Simulation summary

We ran r2SCAN+rVV10 on cubic TiW(111) [bcc (111)] with a D03 Fe3Si(111) overlayer and found that its work of interfacial separation is 4.72 J m-2, its shortest distance across the interface is 2.33 angstrom and its contact potential difference Φ(Fe3Si) − Φ(TiW) is 0.65 eV.